First-principles data

- Ti3CN2 (#164): LAK density of states within about 0.4 eV of the Fermi level 0.359 states/eV per atom
- spinel Cr2CdO4: r2SCAN meta-GGA largest spin moment on one atom 2.918 μB
- ZrGeSi4N8 (#216): revPBE (remark: doubtful: it includes the strain energy of another functional's geometry) formation energy -0.7 eV/atom
- L10 PtCo (#123), (110) surface, film thickness 9.4 Å: DFT (PBEsol) work function 5.2 eV
- Zr3SSe5 (#8): PBE+D3(BJ) volume 24 Å³/atom
- YTlS2 (#166), (11-20) surface, film thickness 7.9 Å: HSE06@PBE computed smallest direct gap 2.899 eV
- Bi3SbTe6 (#8): PBE+D3(BJ) volume 33 Å³/atom
- SrH2 (#225), (111) surface, film thickness 13.5 Å: HSE06@PBE computed smallest direct gap 3.842 eV
- Sn3Si3N8 (#6), neutral Si antisite on the Sn site (SiSn) (site 2 of 3), 28-atom host supercell: r2SCAN meta-GGA mean outward shift of the defect site's first shell of neighbours -0.247 Å, largest shift of a host atom 0.360 Å
- CdLi3Na3Br8 (#12), neutral Cd antisite on the Na site (CdNa) (site 1 of 2), 30-atom host supercell: DFT (PBEsol) computed widest gap near the Fermi level 2.920 eV, computed gap between filled and empty levels 0.000 eV
- θ-TaN (P-6m2), (11-20) surface, 8.8 Å film: DFT (PBEsol) mean distance to the nearest neighbour 2.143 Å, distance between the film's outermost nuclei 7.138 Å, shortest distance between two atoms 2.048 Å
- ZrSSe, two-dimensional (2D) nanosheet: DFT (PBEsol) lattice constant a 3.688 Å, mean distance to the nearest neighbour 2.590 Å, height between the outermost atoms 3.024 Å, mean distance from Se to its 3 nearest neighbours 2.684 Å
- Pb6S3SeTe2 (P2/m), (110) surface, 11.5 Å film: DFT-LDA ionization potential 4.8 eV
- InAg (#156), (11-20) surface, film thickness 6.5 Å: PET-MAD-S 1.6 (machine-learned potential) surface energy 0.5 J/m2
- Sn2Au (#139), (001) surface, film thickness 12.9 Å: rev-vdW-DF2 computed band gap 0.0 eV [measured: bulk Sn2Au (Pbca): band gap 0 eV (a metal, no gap)]
- zincblende AlP, (110) surface, film thickness 13.6 Å: DFT (PBE) electron affinity 4.6 eV